DFT results

| formula | symmetry | case | theory | result |
|---|---|---|---|---|
| double perovskite strontium nickel tungstate | I4/m | (1 0 1) face, top layer a half layer of Ni, then O | r2SCAN+U | empty surface states below conduction bottom 1.08 eV; tensile surface stress averaged over directions -1.5 N/m |
| monoclinic MnBa$_2$Si$_2$O$_7$ | C2/c | (0 1 0) face, top layer 2 Ba, then 2 O, from the bulk band edges | r2SCAN+U | electron affinity -0.7 eV |
| orthorhombic AuGeTe | Pmn2$_1$ | - | r2SCAN+rVV10 | layer spacing in the crystal 8.39 Å; shortest contact between layers 4.03 Å |
| monoclinic Al$_2$SeS$_2$ | C2/m | - | r2SCAN+rVV10 | layer thickness between outermost nuclei 7.31 Å; layer strain when freed 0.0 %; layer spacing in the crystal 9.84 Å; shortest contact between layers 3.85 Å |
| monoclinic ordered Hg$_{0.5}$Cd$_{0.5}$O | C2/m | (3 1 -1) face, top layer O, then HgCd | DFT (r2SCAN) | outer atoms move out from slab middle (O) -0.01 Å |
| orthorhombic PdHfSb | Pnma | (1 0 0) face, top layer Hf, then Pd | DFT (r2SCAN) | work function 3.5 eV |
| Sn4SbSe7 | Cm | - | r2SCAN+rVV10 | computed band gap 0.0 eV |
| cubic GaCo$_7$ | Fm-3m | (1 1 1) face, top layer Co$_3$Ga, then 4 Co | DFT (r2SCAN) | work function 4.7 eV |
| CaO2 | C2/c | interstitial H | hybrid DFT (HSE06) | transition level above valence band (+1/0) 1.43 eV; transition level below conduction band (+1/0) 3.88 eV; transition level above valence band (0/-1) 1.76 eV; transition level below conduction band (0/-1) 3.54 eV |
| Mn4Si7 | P-4c2 | neutral Mn vacancy, site 4i at 0 0.5 0.31, Mn-rich | DFT (r2SCAN) | unrelaxed formation energy 3.01 eV; change of net moment 3 μB |
| cubic Rh$_2$Y | Fd-3m | (1 1 1) face, top layer a half layer of Rh, then Y | DFT (r2SCAN) | work function 3.0 eV |
| trigonal Ag$_2$SrS$_2$ | P-3m1 | (10-12) face, top layer S, then Ag, from the bulk band edges | DFT (r2SCAN) | ionization potential 5.0 eV |